[DFT (LDA)] Ca-Ni compound Ca2Ni in I4/mcm, tetragonal: volume = 23.5 Å³/atom
[DFT (r2SCAN)] Ta-Nb-V-Mn compound Ta2NbV3Mn6 in Cmmm, orthorhombic: volume = 12.9 Å³/atom